DFT results

compound & symmetry & case & functional & remark & result \\
\hline
trigonal Hf$_{4}$TiTa$_{5}$Si$_{6}$ & P3, trigonal & - & DFT-PBEsol & - & DOS within ~0.4 eV of E$_{F}$ 0.672 states/eV per atom \\
rhombohedral Ta$_{5}$Al$_{2}$C$_{3}$ & R$\bar{3}$m, rhombohedral & - & PET-OMat-S (machine-learned potential) & - & softest optical mode frequency at q = 0 (negative if unstable) 54.65 cm^-1 \\
CSi2N4 & P21/m & +2% uniaxial strain along [010], other dimensions held & DFT-PBEsol & without LO-TO splitting & highest phonon wavenumber at q = 0 (without LO–TO splitting) 1186 cm^-1 \\
orthorhombic GeZrO$_{3}$ & Amm2, orthorhombic & at the lattice parameters of GeSnO$_{3}$ & DFT-PBE & - & average electron effective mass 0.54 mₑ \\
WS2 & - & sheet & RPBE & - & IP 5.60 eV \\
trigonal CdZnTe$_{2}$ & P3m1, trigonal & - & DFT-PBE & - & atomic volume 32.8 Å³/atom \\
monoclinic SnMgSiGeN$_{4}$ & Cm, monoclinic & -1% biaxial strain parallel to (001) & DFT (r2SCAN) & - & atomic volume 12.5 Å³/atom \\
SnWO5 & Pmn21 & at 6 GPa & DFT-PBEsol & - & atomic volume 13.6 Å³/atom \\